We ran r2SCAN+rVV10 on a surface Hf atom (bonded to 3 O and 4 F, and to N of the adsorbate; 2.2 Å below the adsorbate-free surface's top heavy atom) beside intact adsorbed benzotriazole on fluorinated (-111) surface of monoclinic HfO2 with 18.3 F atoms per nm² (areal coverage of 0.76 per square nanometer) (remark: the surface is metastable, as it has a lower form; a bond of the surface opens) and found that its min. Hf-O bond distance is 1.96 Å, its longest Hf–O bond is 2.24 Å, its min. Hf-F bond distance is 2.03 Å, its longest Hf–F bond is 2.52 Å and its hafnium–nitrogen bond distance to the adsorbate is 2.31 Å.